Calculated properties

| crystal | space group | system | functional | result |
|---|---|---|---|---|
| B20 nickel monosilicide | P2_13, #198 | Al_Ni, Al doping level: 6.25% | LDA | DOS within ~0.4 eV of EF 0.401 states/eV per atom |
| TaWMo2 | Cmm2, #35 | Ti_Ta, Ti doping level: 11.1% | r²SCAN | DOS within ~0.4 eV of EF 0.503 states/eV per atom |
| VSi3C4 | P3m1, #156 | Vac_C^{0} (site 2 of 4), calculated in a cell of 32 atoms | GGA-PBE | DOS within ~0.4 eV of EF 0.258 states/eV per atom; degree of spin polarisation around EF 21.31 %; cell spin magnetic moment 3.997 Bohr magnetons; maximum local spin moment 1.064 Bohr magnetons |
| TiAl3 (titanium trialuminide) | Cmmm, #65 | V_Al^{0} (next to 10 Al and 2 Ti), calculated in a cell of 36 atoms | rev-vdW-DF2 | DOS within ~0.4 eV of EF 0.540 states/eV per atom |
| TiMo | Cmmm, #65 | V_Mo^{0}, calculated in a cell of 32 atoms | r²SCAN | DOS within ~0.4 eV of EF 1.066 states/eV per atom |
| SnMgTiTe4 | - | two-dimensional structure | WC | DOS within ~0.4 eV of EF 0.521 states/eV per atom; degree of spin polarisation around EF 42.49 %; maximum local spin moment 0.545 Bohr magnetons |
| Mg2AgCuSb2 | R3m | neutral Sb-on-Ag antisite, 24-atom cell | PBE+D3 | DOS within ~0.4 eV of EF 0.261 states/eV per atom |
| Ni4GeSi3 | Pmm2 | As substituting for Si (next to 6 Ni and 4 Si), 8.33% As | LDA | DOS within ~0.4 eV of EF 0.354 states/eV per atom |
| YTiSi | P4/nmm | - | GGA-PBE | DOS within ~0.4 eV of EF 1.029 states/eV per atom; degree of spin polarisation around EF -5.01 %; maximum local spin moment 0.262 Bohr magnetons |
| CaMg4Y | F-43m, #216 | Mn_Mg, 1 out of 16 | r²SCAN | DOS within ~0.4 eV of EF 0.721 states/eV per atom; degree of spin polarisation around EF -5.56 %; maximum local spin moment 4.380 Bohr magnetons |
| Ta2NbN3 | Pmm2, #25 | V_Ta^{0} (site 3 of 3), calculated in a cell of 24 atoms | GGA-PBEsol | DOS within ~0.4 eV of EF 0.263 states/eV per atom |
| RuO2 (ruthenium oxide) | P4_2/mnm, #136 | V_Ru^{0}, calculated in a cell of 24 atoms | PW91 | DOS within ~0.4 eV of EF 0.542 states/eV per atom |